Calculated properties

Calculations on Zn2SrBaF8 (space group I-4) with r2SCAN yield a Ba c-axis RMS displacement at 298 K of 0.097 Å, an rms displacement of Ba perpendicular to c at 298 K of 0.111 Å, a Sr c-axis RMS displacement at 298 K of 0.098 Å, an rms displacement of Sr perpendicular to c at 298 K of 0.111 Å, a Zn c-axis RMS displacement at 298 K of 0.141 Å and an rms displacement of Zn perpendicular to c at 298 K of 0.108 Å. Calculations on CuAl2Cr3Se8 (space group R3m) with r2SCAN yield a Se c-axis RMS displacement at 298 K of 0.081 Å and an rms displacement of Se perpendicular to c at 298 K of 0.082 Å.